Computed values

ordered Sc₀.₅Al₀.₅N (P3m1), neutral Sc antisite on the Al site, 36-atom simulation cell, with respect to the elemental phases; PET-OMAD-S (machine-learned potential); E_form -1.04 eV
In2PSb (P3m1), neutral In vacancy (next to 3 P and 1 Sb), 36-atom cell, from the pure elements; PET-OMat-S (machine-learned potential); E_form 2.64 eV